First-principles data

According to DFT-r2SCAN, a Zn atom (bonded to 4 O; 2.37 Å from the defect) at an O vacancy holding two H (charge +2; as one H on metal and a hydroxyl; the missing O was bonded to 2 Ga and 1 Zn; nearest metals Ga at 1.7 Å, Zn at 2.0 Å, Ga at 2.9 Å, Zn at 3.0 Å and Ga at 3.3 Å) in Ga-Zn-O in the amorphous phase (Ga:Zn at. ratio 1:5) (remark: not checked against measurements; a learned potential made the glass; without the cell's charged background, about 0.2 eV higher per unit of positive charge; with the core hole its sign may differ) has an initial-state Zn 1s binding-energy shift (relative to its element's mean in the defect-free film) of 0.04 eV and an initial-state Zn 1s binding-energy shift (relative to the same atom without the defect) of 0.60 eV.